DFT results

Crystal; Symmetry; Case; Functional; Remark; Result
monoclinic ZrO2; P2_1/c, no. 14; Ga_Zr-Nb_Zr complex, charge -1, spin 1/2, about C1 symmetry, nucleus: Ga with 5 O at 1.93 to 2.09 Å, part of the defect, 3.15 Å from the atom with the most spin; DD-PBE0 on HSE06 geometries; the sign means little, as η is near 1; C_Q(⁶⁹Ga) 15.1 MHz
alpha-Si3N4; -; Gd_Si, 6c Wyckoff site, 4 N neighbors, mean distance 1.74 Å; DD-RSH-CAM; "a charge may not be stable; the carriers may be the host's own; this method missed its lab check; 4f levels left out"; E_c − ε(+1/-1) 4.77 eV
the aqueous oxidation of the Ge-H bond of GeH2(GeH3)-H (a cluster model of germanium) by H2O2 with HF; -; 3 further explicit waters, etchant at 1 mol/L, its parts already together, one-step oxidation; ωB97M-V/SMD//B3LYP-D4; "this method missed its lab check; probably too high, as this functional overestimates saddles with a long O-O bond"; electronic energy of the transition state relative to the separated reactants (Ge-O forms, H-O forms, Ge-H breaks, O-O breaks and H transfer) 113.0 kJ/mol
O vacancy near the interface of orthorhombic HfO2(100) on amorphous SiO2; -; interface 1, 1.8 Å deep in orthorhombic HfO2, Hf coordination 3; HSE06; one site in one model; "total spin magnetisation in charge state -2 0.00 μB; shortest Hf–Hf internuclear distance across the vacancy with defect charge q = -2 3.34 angstrom"